HSE06 hybrid DFT gives K₂PbSeTe (P2₁/m) a unit cell dimension a of 9.460 Å, a b-axis length of 4.578 Å, a c-axis length of 9.918 Å, a crystal density of 3.905 g/cc, a mean distance to the closest neighbouring atom of 2.992 Å and a ∠(a, c) of the conventional cell of 103.1 °.
HISS gives Sn substituting for Al in Y3AlN (Pm-3m) (1 in 8) an electronic DOS in a window of about ±0.4 eV centered on the Fermi energy of 0.371 states/eV per atom.